1. NbRu2Al in Fm-3m, V substituting for Nb, 1 in 8: r2SCAN substitutional energy 0.20 eV
2. MgCdZn4O6 in P3, Li substituting for Zn (site 1 of 2), 1 in 12: MACE-MPA-0 (machine-learned potential) substitutional energy -0.35 eV
3. Ba₄CuZn in P4/mmm: optB86b-vdW (remark: doubtful: it includes the strain energy of another functional's geometry) ΔHf -0.08 eV per atom
4. CaPt₂Y in Amm2: HSE06 (remark: doubtful: it includes the strain energy of another functional's geometry) ΔHf -1.16 eV per atom
5. LaPt3B in P4mm, Au substituting for Pt (9-fold site), 8.33% Au: HSEsol DOS near EF (about ±0.4 eV) 0.251 states/eV per atom
6. chalcopyrite ZnSnP2 in I-42d, Co substituting for Zn, 25% Co: r2SCAN lattice constant a 5.625 angstrom, lattice constant c 11.26 angstrom, ⟨dNN⟩ (dopant site, 4-fold coordination) 2.299 angstrom, ΔV/V (per-atom volumes) -1.343 %
7. (010)-oriented AuZn₅ surface in P2₁/m, 12.0 Å film: r2SCAN+SOC (remark: doubtful) DOS near EF (about ±0.2 eV) 0.255 states/eV per atom
8. Ag2Te2S in P-1, Bi substituting for Te (next to 3 Ag and 1 Te), 1 in 12: HSE06 DOS near EF (about ±0.4 eV) 0.319 states/eV per atom
9. Sr6ZnIn in C2/m, Hf substituting for Sr (12-fold site), 1 in 24: PBEsol DOS near EF (about ±0.4 eV) 1.062 states/eV per atom
10. Si2C in I41/amd: r2SCAN-L volume 13.1 Å³/atom
11. Fe₃Ni₂PdPt in P1̄: r2SCAN volume 12.6 Å³/atom
12. CdI2-type hafnium(IV) telluride, gallium at the hafnium position (GaHf), 1 in 9: r2SCAN DOS near EF (about ±0.4 eV) 0.238 states/eV per atom
13. SiSSe in P21/c, sheet, 3 layers: LAK (remark: doubtful: the cell may not be fully relaxed) calculated band-gap energy 3.50 eV
14. Pd₄TaV₃ in I4mm: PET-OMat-S (machine-learned potential) ΔHf -0.22 eV per atom
15. MnPd7 in Fm-3m, neutral Mn vacancy, 32-atom cell: HSE12 (remark: not the ground state) DOS near EF (about ±0.4 eV) 0.439 states/eV per atom, spin polarisation of the electronic states near the Fermi level -69.32 %, max. atomic spin moment ms 4.518 μB
16. Pd₃Pt₃Ti₂ in P6₃/mmc, neutral titanium antisite on the palladium site (TiPd), 48-atom cell, from the pure elements: PBEsol defect formation energy 0.27 eV
17. ClCuINa in P3m1, neutral copper monovacancy (VCu), 36-atom cell: PBEsol average outward movement of the atoms coordinating the defect site 0.217 angstrom, largest displacement of a host atom 0.815 angstrom
18. NiRh₇ in Fm3̄m, neutral rhodium monovacancy (VRh) (next to 2 Ni and 10 Rh), 32-atom cell: LDA (remark: doubtful: the smearing may have much effect on the result) total spin moment per cell 0.001 μB, max. atomic spin moment ms 0.003 μB
19. ZrAu2Al2, (100) film, about 8 Å thick, with Sn for the outermost Al: rMS-RPBEl calculated band-gap energy 0.00 eV
20. As₂Bi₃La₆Sb in P1̄: LDA DOS near EF (about ±0.4 eV) 0.204 states/eV per atom
21. Zr2TiC in P-6m2, B substituting for C, 1 in 8: r2SCAN lattice constant a 3.194 angstrom, lattice constant c 15.71 angstrom, ⟨dNN⟩ (dopant site, 6-fold coordination) 2.273 angstrom, ΔV/V (per-atom volumes) 0.706 %
22. Ag₈Rh in I4/mmm, neutral silver monovacancy (VAg) (next to 10 Ag and 2 Rh), 27-atom cell: r2SCAN DOS near EF (about ±0.4 eV) 0.458 states/eV per atom
23. Y8CTe4Se3 in R-3m, neutral C-on-Se antisite, 32-atom cell: r2SCAN+SOC DOS near EF (about ±0.4 eV) 0.335 states/eV per atom
24. As₃Ba₄Mg₄O₂P in Amm2: r2SCAN mh* (harmonic average over directions) 0.508 mₑ, E_mix (ref. Ba₂Mg₂As₂O and Ba₂Mg₂P₂O, both I4/mmm) 1.836 meV/atom